Compound  Space group  Case  Theory  Remark  Result
TaC  Fm$\bar{3}$m, cubic  P hopping between interstitial positions, at rest P takes a site of C and pushes that atom out  PBEsol on rescaled r2SCAN geometries  not checked against measurements; the small cell strains the interstitial, raising its energy; the small cell strains the saddle, raising its energy; reaching this path from the most stable site may cost more  3D migration energy barrier E$_{m}$ without zero-point correction 2.89 eV; 3D diffusion barrier with r2SCAN zero-point correction 2.88 eV
hydroxylated α-Al$_{2}$O$_{3}$(0001) surface with 15.3 bridging OH groups per nm²  -  gain peak (mostly the O-H stretch of hydrogen-bonded OH bonded to two Al; the lower in wavenumber of 2 such) in the infrared difference spectrum (after less before, reacting groups only, field normal to the surface, 20 cm-1 line width) of the step O-H* + Si(nPr)Cl3 → O-Si(nPr)Cl2* + HCl, 1.4 nm² cell  r2SCAN+rVV10  not checked against measurements; the product may have lower forms  ΔI$_{IR}$ gained per cell (equal-height single line) 88 km/mol
otherwise clean Si(111)2×2 with adatoms  -  reaction I* + H* → HI(g) (recombinative desorption) at an adatom and the nearest rest atom (Ge-I and Ge-H), 1.54 nm² cell  RPBE//r2SCAN+rVV10  r2SCAN+rVV10 missed its lab check on barriers; no saddle was found  activation energy E$_{a}$ 1.44 eV
amorphous In-Ga-O with In:Ga = 1:2  -  Ga atom (neighbours O at 1.78, 1.82 and 1.88 Å; H at 1.67 Å; nearest metal Ga at 2.93 Å; 1.67 Å from the defect) at an O vacancy holding one H (charge +1; as H on metal; the missing O was bonded to 2 Ga; nearest metals Ga at 1.8 Å, Ga at 2.0 Å, Ga at 2.7 Å, In at 3.3 Å and In at 3.6 Å)  r2SCAN ΔSCF  not checked against measurements; a learned potential made the glass; without the cell's charged background, about 0.2 eV higher per unit of positive charge  Ga 2p core-level binding energy shift relative to the Ga average in the defect-free film 0.45 eV
cleavage of the Ti–N bond in Ti(OH)$_{3}$-NHTi(OH)$_{3}$ by HO$_{2}$⁻ in aqueous solution, the O-O bond of the attacking HO$_{2}$⁻ staying whole, Ti(OH)$_{3}$-NHTi(OH)$_{3}$ modelling oxidized Ti nitride surfaces  -  3 further explicit waters, etchant at 1 mol/L, a path on which the metal first binds the new group  ωB97M-V/SMD//B3LYP-D4  this method missed its lab check; in ωB97M-V/SMD it lies below a neighboring minimum, so is no barrier from that side; includes the metal's uptake of water; the metal may hold too few waters; forms with a further bridge, which can be much lower, were left out  Gibbs free energy change from the isolated reactants to the second transition state (hydrogen transfer) at 25 °C -67.4 kJ mol⁻¹
rutile SnO$_{2}$  -  N$_{O}$-N$_{O}$, charge -1, Cs but nearly C2h symmetry, local vibrational mode: the highest of 2, mainly a stretch of Sn-N  RPBE at r2SCAN's lattice  its lab check passed, but had no case like this  ω$_{harm}$ 796 cm^-1
RhAl  Pm-3m  dissolved Ca, rich limits set by the pure elements or spontaneous vacancies, ignoring other compounds  r²SCAN  this method missed its lab check; may not be converged with the cell's size; this route is in doubt  activation energy for Rh-vacancy-mediated diffusion at equilibrium under Rh-rich conditions, referenced to the most stable site 9.28 eV; equilibrium activation energy Q for diffusion via Rh vacancies in the Al-rich limit, measured from its lowest-energy site 3.93 eV
the gas-phase addition Mo((CH3)3CN)2(N(CH3)2)2 + BH3 → MoH(BH2NC(CH3)3)((CH3)3CN)(N(CH3)2)2  -  -  PBE0-D3(BJ)//ωB97X-D3(BJ)  not checked against measurements  relative enthalpy ΔH of the singlet TS in step 2 of 2 at 298 K (separated reactants as zero) -81.3 kJ mol⁻¹
Rh(CH$_{2}$CHCH$_{2}$)(CO)$_{2}$ adsorbed on CO-precovered Rh(111) with 7.9 CO per nm²  -  1.01 nm² cell  rev-vdW-DF2  -  net atoms-in-molecules (AIM) charge of the adsorbate 0.33 e; ΔWF on adsorption -1.33 eV; largest harmonic frequency of the adsorbed species 3165 cm^-1
the reaction AlH3(N(CH3)3)* → AlH3* + N(CH3)3* on Al-terminated RuAl(100) precovered with 2.5 acac per nm²  -  1.61 nm² cell, acac: acetylacetonate  RPBE//rev-vdW-DF2  the barrier may be too high, as the path starts above the reactants' lowest state  TS energy vs. gas-phase reactant 0.83 eV
h-BN  P6$_{3}$/mmc, hexagonal  C$_{N}$-Al$_{B}$, at the measured lattice, charge +1, atom: Al with 3 N at 1.78 to 1.98 Å and 1 C at 1.91 Å, part of the defect  r2SCAN ΔSCF  such values missed their lab check, which had only other elements  Al 2p core-level binding energy shift relative to substitutional Al on the B site in charge state 0 1.38 eV; initial-state Al 2p binding-energy shift with respect to the Al_B defect with charge 0 1.73 eV; final-state component of the Al 2p CLS (vs. Al_B with q = 0) -0.35 eV
non-crystalline Al$_{2}$O$_{3}$ on (001)-oriented In$_{2}$O$_{3}$ in the bixbyite structure  -  O atom (bonded to 4 Al at 1.85 to 2.11 Å; 4.6 Å from the defect's centre; 5.1 Å into the amorphous Al2O3 from the interface) at an O vacancy (charge 0; 1.9 Å into the amorphous Al2O3 from the interface) in a stack  r2SCAN ΔSCF on HSE06 geometries  atoms' shifts narrowly missed their lab check; one small model of the interface; includes this model's interface dipole  core-level O 1s binding-energy shift (relative to the mean line inside the bixbyite In2O3 without the defect) 1.63 eV
SrTiO$_{3}$ (perovskite, 8 f.u. cell, 6 Ba in place of Sr, 6 Hf in place of Ti)  -  one quasi-random cell, stress-free, space group Cm, pseudocubic axes a ≤ b ≤ c  GGA-PBEsol  not checked against measurements; omits the quantum motion that keeps real SrTiO3 non-polar; includes local shifts around the defects  average Ti polar off-centering along a 0.034 Å; mean Ti polar displacement ⟨u$_{b}$⟩ 0.034 Å; mean Ti polar displacement ⟨u$_{c}$⟩ 0.157 Å
RhCl3* → RhCl2* + Cl* step on a RhSi(011) surface (MnP type, b < a < c) terminated by Si and precovered with 12.6 Si atoms per nm²  -  cell cross-section 1.58 nm^2  rev-vdW-DF2  this method missed its lab check on clean surfaces' barriers; the surface itself rearranges; the layer rearranges into a higher form than its reference, and a lower one may exist; the search may have missed a lower arrangement of the layer; only an estimate, as no saddle converged; the clean surface's value is doubtful  transition-state destabilization relative to the clean surface, both energies referenced to the gas (positive = less stable) -1.25 eV
Se_P-doped InAlP$_{2}$ (P-4m2) at 3.12% site fraction, 6.8×10²⁰ Se/cm³  -  ordered alloy, periodic array of neutral dopants, at the undoped r2SCAN lattice, no spin-orbit coupling  LAK on r2SCAN geometries  the same calculation in HSE06 missed its lab check  calculated ΔE$_{g}$ on doping (host-like band edges) 0.006 eV
α-cristobalite SiO$_{2}$(101) slab bearing 4.9 single silanols (≡Si-OH) per square nanometer of surface  -  band of the bend of OH bonded to Si (mixed with the Si-O stretch of OH bonded to Si; motion of the slab's own bonds; one mode per cell) at the reacting site before the step O-SiMe3* + SiH(NMe2)3 → O-SiH(NMe2)2* + SiMe3(NMe2) (earlier: SiMe3(NMe2) binds at O-H and loses NMe2 as HNMe2), 1.6 nm² cell  r2SCAN+rVV10  not checked against measurements  infrared intensity I$_{⊥}$ (per cell, field perpendicular to the surface plane) 1.2 km/mol
ordered Ga$_{0.125}$Al$_{0.875}$N  Cm, monoclinic  point defect Ag$_{Ga}$, an ordered alloy  HSE  -  spectral width of the emission at T = 300 K (e⁻ capture, initial q = -1) 0.53 eV
the reaction Si3H8* + Cl* → SiH3SiH2SiH2* + HCl* on Si-terminated Mo3Si(110) precovered with 8.9 Cl per nm²  -  1.35 nm² cell  optB88-vdW//rev-vdW-DF2  not checked against measurements; the layer rearranges into a higher form than its reference, and a lower one may exist; the surface itself rearranges; an adsorbed state may be short-lived  reaction energy at infinite separation of the adsorbed species 0.28 eV
short-circuited Ir/PbTiO$_{3}$/Ir heterostructure (tetragonal P4mm film, all layers (001)-oriented)  -  16 cation planes thick, ending in TiO2 below and PbO above, fcc Ir strained to fit the film, abrupt single-domain model  r2SCAN+rVV10  not checked against measurements; carriers spilled into the film in r2SCAN+rVV10, so barriers and fields reflect a pinned band edge, not the interface; such voltages were far off in lab checks, mostly with the wrong sign  built-in voltage (Φ$_{Bn}$,top − Φ$_{Bn}$,bottom)/q at D = 0 0.82 V
the aqueous cleavage of the Si-Si bond of SiH3-SiH3 (a cluster model of silicon) by HF  -  1 further explicit water, etchant at 1 mol/L, direct path with no adduct  ωB97M-V/SMD//B3LYP-D4  this method missed its lab check; the change with temperature is unreliable; a structure keeps a stray imaginary mode  Gibbs free energy of activation ΔG‡ at 80 °C for the greatest climb from the reactants or any previously reached minimum 152.8 kJ mol⁻¹; log10 of the Eyring rate constant per bond (s⁻¹) at 80 °C and 1 M etchant -9.7
the reaction HCOOH* → CHOH* + O* on Ir(111) precovered with 7.8 Cl per nm²  -  1.03 nm² cell  optB88-vdW//rev-vdW-DF2  the same calculation in rev-vdW-DF2 missed its lab check on clean surfaces' barriers; the layer rearranges into a higher form than its reference, and a lower one may exist; the search may have missed a lower arrangement of the layer  activation energy from the adsorbed reactant 1.60 eV; transition-state energy relative to the separately adsorbed products 0.78 eV; TS energy vs. gas-phase reactant 1.25 eV
InAs (001) (beta2(2x4) reconstruction, otherwise clean)  -  reaction PH3(g) + CH3* → PH2* + CH4(g) (exchange with a surface group; the molecule's H atom bonds to the surface group's C atom, and the rest of the molecule stays on the surface) at a surface In atom at the trench's edge, a neighbouring As bears H, 2.96 nm² cell  transition-state theory on RPBE//r2SCAN+rVV10  not checked against measurements  log10 r (r in s⁻¹ per free site), from the gas phase at 1 Torr and 400 °C -6.8; log10 r (r in s⁻¹ per free site), from the gas phase at 1 Torr and 550 °C -5.1; log10 r (r in s⁻¹ per free site), from the gas phase at 1 Torr and 700 °C -4.0
Ru$_{2}$Al$_{3}$  I4/mmm, tetragonal  vacancy-mediated migration of Sc, on Ru's site, paired with a vacancy of Ru  RPBE on r2SCAN geometries  not checked against measurements; a structure wasn't relaxed in its final electronic state; an upper bound; activation energies built on it missed their lab check  activation energy for migration within the (001) plane 2.85 eV; upper-bound activation energy for migration in three dimensions 8.15 eV; highest transition-state energy among the impurity hops, referenced to the ground-state impurity–vacancy complex 2.30 eV
organosilicate glass (SiCOH) with one methyl group to each Si (modelled as Si22C22O33H66)  -  one Kr atom, at one cell's lowest site, centred 2.09 Å from the nearest atom of the undisturbed glass, closest contact Kr to H 2.81 Å  rev-vdW-DF2 on r2SCAN+rVV10 geometries  not checked against measurements; the glass is a bond-switching model  E$_{sol}$ (vs. free gas, < 0 if bound) -0.14 eV
gas-phase protolysis Ni(Me-amd)2 + HI → Ni(Me-amd)I + HMe-amd  -  HMe-amd: N,N'-dimethylacetamidine, Me-amd: N,N'-dimethylacetamidinate  PBE0-D3(BJ)//ωB97X-D3(BJ)  the same calculation in ωB97M-V missed its lab check on transition metals' reaction enthalpies  molar reaction enthalpy Δ$_{r}$H at T = 298 K -54.9 kJ mol⁻¹
Pt$_{2}$Al$_{3}$  P$\bar{3}$m1, trigonal  free-standing (01$\bar{1}$2) slab, 0.21 nm thick,, 3 atomic layers, 300 K, current along [01-1-1]  r²SCAN  not checked against measurements  ballistic conductance per unit width for a Fermi level shift of -0.2 eV 0.503 G₀/nm; ballistic conductance per unit width for a Fermi level shift of -0.1 eV 0.594 G₀/nm; ballistic conductance per unit width for a Fermi level shift of +0.1 eV 1.01 G₀/nm; ballistic conductance per unit width for a Fermi level shift of +0.2 eV 1.36 G₀/nm
amorphous Ga-Zn-O with Ga:Zn = 2:1  -  Zn atom (bonded to 4 O at 1.90 to 2.06 Å), defect-free, quenched sample 3  r²SCAN  such values missed their lab check; a learned potential made the glass; the sign means little, as η is near 1  C_Q (e²qQ/h) of ⁶⁷Zn 19.3 MHz; EFG asymmetry parameter η 0.96
Ge at the Ru(0001)/O-terminated α-quartz SiO$_{2}$(0001) coincidence interface  -  one solute atom per 0.82 nm², matched at 13:4 surface cells, rotated by 13.9°, SiO2 strained by -0.9% and -0.9%  GGA-PBEsol  the same calculation in r2SCAN missed its lab check; an idealized interface, with no sites tried inside the SiO2; the fracture surfaces are metastable; the bare oxygen-rich face may have a lower form  Rice-Wang change in work of separation per solute atom, solute on the Ru fracture surface (negative if embrittling) -0.53 eV
(0001) surface of β-Si$_{3}$N$_{4}$ terminated by NH$_{2}$ (6.0 nm⁻²) and NH (6.0 nm⁻²)  -  etch step (*N)2SiF2 + CHF3(g) → (*N)SiF3 + *N(CHF2) (CHF3 breaking the Si-N back bond; once the site has reacted with 1 HF; the site also has a dative bond to *NH2), 1.50 nm² cell  HSE06-D3(BJ)//r2SCAN+rVV10  not checked against measurements  adsorption energy of the pre-reaction complex (negative if exothermic) -0.42 eV; energy change on forming the product from the separated reactants 0.34 eV
HfB$_{2}$  P6/mmm, hexagonal  point defect Ti$_{Hf}$  r²SCAN  not checked against measurements; may not be converged with the cell's size  solution energy of Ti relative to bulk Ti and bulk Hf 0.11 eV
Si$_{0.75}$Ge$_{0.25}$(001)-2×1 (clean)  -  band of the Si-H stretch of SiH bonded to three Si (one mode per cell) at the reacting site after the step AsH3(g) → AsH2* + H* (at the two atoms of one dimer (bare Si and bare Si)), 2.4 nm² cell  rev-vdW-DF2  the product may have lower forms  mean bond length ⟨r⟩ of the stretching bonds 1.505 Å
Si(GeH$_{3}$)(OH)$_{2}$-GeH$_{3}$ + H2O (aq), TS3 of Si-Ge cleavage, SiGe cluster model  -  6 further explicit waters, in pure water, associative path; at this point: H transfer  B3LYP-D4/C-PCM  -  interatomic distance r(Si-Ge) for the bond to the departing group 4.693 Å; modulus of the imaginary frequency ω$_{i}$ 639 cm^-1